compound; space group; theory; result
hexagonal O2SY2; -; r2SCAN; "Raman shift of the strongest line 437 cm⁻¹; Raman peak area percent (strongest line) 35; absolute Raman scattering efficiency of the strongest line 110 ×10⁻⁹ per cm per sr; sum of the scattering efficiencies of all Raman lines 330 ×10⁻⁹ per cm per sr; average electronic permittivity ε_el 4.73"
triclinic CuNdO8W2; P-1; r2SCAN; "Raman shift of the strongest line 913 cm⁻¹; Raman peak area percent (strongest line) 32; absolute Raman scattering efficiency of the strongest line 1900 ×10⁻⁹ per cm per sr; sum of the scattering efficiencies of all Raman lines 6000 ×10⁻⁹ per cm per sr; average electronic permittivity ε_el 4.85"
tetragonal Cu4S4Ti; I-42m; r2SCAN; "Raman shift of the strongest line 406 cm⁻¹; Raman peak area percent (strongest line) 42; absolute Raman scattering efficiency of the strongest line 8100 ×10⁻⁹ per cm per sr; sum of the scattering efficiencies of all Raman lines 20000 ×10⁻⁹ per cm per sr; average electronic permittivity ε_el 9.14"
monoclinic Al7N8Y; Cm; r2SCAN; "Raman shift of the strongest line 749 cm⁻¹; Raman peak area percent (strongest line) 8; absolute Raman scattering efficiency of the strongest line 22 ×10⁻⁹ per cm per sr; sum of the scattering efficiencies of all Raman lines 280 ×10⁻⁹ per cm per sr; average electronic permittivity ε_el 4.62"
rhombohedral Ca3MoO6; R-3; r2SCAN; "Raman shift of the strongest line 778 cm⁻¹; Raman peak area percent (strongest line) 21; absolute Raman scattering efficiency of the strongest line 170 ×10⁻⁹ per cm per sr; sum of the scattering efficiencies of all Raman lines 810 ×10⁻⁹ per cm per sr; average electronic permittivity ε_el 4.00"
alpha-ZnP2O6; C2/c; r2SCAN; "Raman shift of the strongest line 721 cm⁻¹; Raman peak area percent (strongest line) 23; absolute Raman scattering efficiency of the strongest line 46 ×10⁻⁹ per cm per sr; sum of the scattering efficiencies of all Raman lines 200 ×10⁻⁹ per cm per sr; average electronic permittivity ε_el 2.77"
hexagonal Be5Sc; P6/mmm; r2SCAN; Raman shift of the strongest line 472 cm⁻¹
Mg5TeSe4; I-4m2; r²SCAN+rVV10 and r²SCAN; "Raman shift of the strongest line 327 cm⁻¹; Raman peak area percent (strongest line) 23; absolute Raman scattering efficiency of the strongest line 16 ×10⁻⁹ per cm per sr; sum of the scattering efficiencies of all Raman lines 67 ×10⁻⁹ per cm per sr; average electronic permittivity ε_el 4.42"
Cs4SrSn3Se9; R3; r²SCAN+rVV10 and r²SCAN; "Raman shift of the strongest line 180 cm⁻¹; Raman peak area percent (strongest line) 31; absolute Raman scattering efficiency of the strongest line 2300 ×10⁻⁹ per cm per sr; sum of the scattering efficiencies of all Raman lines 7500 ×10⁻⁹ per cm per sr; average electronic permittivity ε_el 4.91"
BaBi2O6; P-31m; r2SCAN; "Raman shift of the strongest line 574 cm⁻¹; Raman peak area percent (strongest line) 76; absolute Raman scattering efficiency of the strongest line 830 ×10⁻⁹ per cm per sr; sum of the scattering efficiencies of all Raman lines 1100 ×10⁻⁹ per cm per sr; average electronic permittivity ε_el 3.97"
tetragonal C2H3InO5; I-42d; r²SCAN+rVV10 and r²SCAN; "Raman shift of the strongest line 3040 cm⁻¹; Raman peak area percent (strongest line) 13; absolute Raman scattering efficiency of the strongest line 59 ×10⁻⁹ per cm per sr; sum of the scattering efficiencies of all Raman lines 450 ×10⁻⁹ per cm per sr; average electronic permittivity ε_el 2.64"
monoclinic N2O3Ti3; Cm; r2SCAN; "Raman shift of the strongest line 667 cm⁻¹; Raman peak area percent (strongest line) 9; absolute Raman scattering efficiency of the strongest line 1100 ×10⁻⁹ per cm per sr; sum of the scattering efficiencies of all Raman lines 13000 ×10⁻⁹ per cm per sr; average electronic permittivity ε_el 7.88"